crystal  symmetry  method  cell volume per atom [Å3/atom]
tetragonal NaAg4Cl5  I4/mmm  HISS+SOC  22